{"compound": "amorphous In-Ga-Zn oxide (In:Ga:Zn = 1:3:2)", "system": "Zn atom (with a share of the trapped electrons; neighbours O at 1.94, 1.99 and 2.08 Å; nearest metal Zn at 2.43 Å; 4.3 Å from the defect) at an O vacancy holding one H (charge -1; as H on metal; the missing O was bonded to 2 Ga and 2 Zn; nearest metals Ga at 1.8 Å, Zn at 2.2 Å, Ga at 2.4 Å, Zn at 3.3 Å and Ga at 3.6 Å)", "method": "r2SCAN", "remark": "not checked against measurements; a learned potential made the glass; metals trap two of the electrons, and in HSE06 such forms are almost never as stable as charge +1; without the cell's charged background, about 0.2 eV higher per unit of positive charge; with the core hole its sign may differ", "initial-state chemical shift of the Zn 1s binding energy from its mean in the defect-free film [eV]": 0.41, "initial-state ΔBE(Zn 1s) vs. the same atom without the defect [eV]": 0.37}